Relaxed structures from a DFT study of interstitial Ta in GaN (P63mc)

They can include metastable forms, forms that only their symmetry keeps from distorting, and reference structures, such as a clean host or a free molecule. Many lattices were held, and may come from another functional. Learned potentials proposed many of the starting structures, and made any amorphous part.

A supercell with the defect (78 Ga, 78 N and 1 Ta atoms, charge +3), relaxed in r2SCAN:
157
Lattice="11.1438 -2.7574 5.1846 -1.592 -8.2721 10.3692 6.3679 -5.5148 -10.3692" pbc="T T T"
N 7.972 -6.433 -8.358
Ga 6.369 -7.362 -7.746
N 6.374 -7.35 -5.813
N 9.559 -7.355 -5.805
N 12.742 -7.362 -5.832
N 4.787 -4.606 -5.817
Ga 6.37 -9.181 -5.181
Ga 9.551 -9.188 -5.176
Ga 4.777 -6.44 -5.176
Ga 7.964 -6.432 -5.177
Ga 11.146 -6.432 -5.18
N 6.374 -9.193 -3.23
N 9.555 -9.189 -3.231
N 12.731 -9.196 -3.235
N 15.903 -9.203 -3.163
N 4.778 -6.447 -3.23
N 7.962 -6.437 -3.234
N 11.151 -6.444 -3.236
N 3.192 -3.71 -3.238
N 6.364 -3.68 -3.235
Ga 7.976 -10.069 -2.563
Ga 11.139 -10.109 -2.587
Ga 4.756 -10.02 -2.6
Ga 9.55 -7.353 -2.601
Ga 12.737 -7.362 -2.598
Ga 6.374 -7.344 -2.594
Ga 15.913 -7.349 -2.564
Ga 4.791 -4.617 -2.595
Ga 7.952 -4.602 -2.608
Ga 14.287 -10.126 -2.547
N 6.423 -12.836 -0.672
N 4.777 -10.049 -0.656
N 9.54 -7.363 -0.651
N 7.945 -4.604 -0.659
N 11.123 -4.625 -0.665
N 3.23 -1.869 -0.656
N 7.961 -10.101 -0.627
N 11.141 -10.107 -0.637
N 14.319 -10.103 -0.618
N 12.746 -7.36 -0.649
N 3.175 -7.332 -0.638
N 6.369 -7.344 -0.644
N 4.781 -4.605 -0.645
Ga 9.527 -3.689 -0.072
Ga 8.018 -11.917 0.023
Ga 11.154 -11.935 0.01
Ga 14.313 -11.932 0.003
Ga 6.393 -9.154 0.013
Ga 9.559 -9.187 0.009
Ga 12.727 -9.191 0.011
Ga 11.138 -6.479 -0.046
Ga 14.339 -6.46 -0.004
Ga 4.779 -6.435 0
Ga 7.959 -6.434 -0.008
Ga 3.203 -3.713 0.008
Ga 6.365 -3.684 -0.01
Ga 4.797 -11.749 0.14
Ga 1.769 -1 0.141
N 3.194 -9.188 1.945
N 11.131 -6.516 1.919
N 4.772 -6.436 1.95
N 7.955 -6.443 1.948
N 6.352 -3.676 1.945
N 9.509 -3.696 1.895
N 9.534 -14.703 1.955
N 4.784 -11.934 2.01
N 7.962 -11.948 1.963
N 11.133 -11.94 1.959
N 14.304 -11.929 1.954
N 6.368 -9.195 1.957
N 9.544 -9.205 1.958
N 12.724 -9.196 1.958
N 1.586 -6.431 1.975
N 3.179 -3.675 1.953
Ga 11.102 -4.716 2.42
Ga 6.389 -12.854 2.627
Ga 9.554 -12.865 2.603
Ga 12.715 -12.84 2.595
Ga 4.78 -10.073 2.634
Ga 7.959 -10.111 2.606
Ga 11.136 -10.108 2.603
Ga 14.317 -10.09 2.594
Ga 3.188 -7.351 2.587
Ga 6.36 -7.355 2.587
Ga 9.523 -7.385 2.594
Ga 12.746 -7.377 2.592
Ga 1.592 -4.588 2.593
Ga 4.767 -4.604 2.59
Ga 7.921 -4.614 2.569
Ga 3.207 -1.857 2.636
Ga 6.331 -1.848 2.59
N 12.741 -12.869 4.549
N 1.637 -10.145 4.505
N 3.191 -7.36 4.543
N 6.356 -7.365 4.536
N 9.549 -7.346 4.549
N 12.735 -7.341 4.544
N 1.588 -4.584 4.546
N 4.756 -4.603 4.54
N 7.903 -4.624 4.527
N 14.344 -15.636 4.566
N 6.374 -12.867 4.558
N 9.56 -12.869 4.555
N 4.778 -10.11 4.564
N 7.964 -10.107 4.557
N 11.144 -10.107 4.56
N 11.137 -4.575 4.567
Ga 12.698 -14.689 5.191
Ga 4.78 -11.953 5.19
Ga 7.965 -11.949 5.184
Ga 11.14 -11.941 5.196
Ga 14.309 -11.909 5.186
Ga 3.192 -9.193 5.186
Ga 6.369 -9.193 5.188
Ga 9.553 -9.196 5.196
Ga 12.729 -9.187 5.194
Ga 7.931 -6.465 5.181
Ga 11.145 -6.472 5.195
Ga 1.653 -6.399 5.158
Ga 4.782 -6.437 5.185
Ga 6.322 -3.681 5.188
Ga 9.366 -3.782 5.339
N 12.745 -14.721 7.123
N 7.956 -11.952 7.133
N 3.184 -9.187 7.137
N 6.362 -9.185 7.134
N 4.784 -6.43 7.134
N 7.952 -6.424 7.125
N 11.151 -6.42 7.128
N 11.15 -11.946 7.165
N 9.557 -9.186 7.166
N 1.638 -6.41 7.174
Ta -0.103 -7.413 7.389
Ga 9.539 -12.883 7.744
Ga 12.76 -12.882 7.746
Ga 7.942 -10.115 7.743
Ga 9.546 -7.322 7.747
Ga 1.657 -10.176 7.767
Ga 4.783 -10.119 7.763
Ga 11.148 -10.106 7.781
Ga 3.232 -7.36 7.803
Ga 6.369 -7.35 7.771
N 4.771 -10.121 9.713
N 7.927 -10.112 9.703
N 3.199 -7.356 9.742
N 6.368 -7.34 9.721
N 9.547 -7.297 9.692
N 11.14 -10.113 9.854
Ga 11.166 -12.046 10.204
Ga 9.482 -9.125 10.205
Ga 6.332 -9.173 10.323
Ga 3.218 -9.19 10.378
N 11.186 -12.095 12.18
N 9.448 -9.08 12.181
N 6.29 -9.155 12.286
Ga 7.836 -10.078 12.791
Ga 9.542 -11.034 14.272
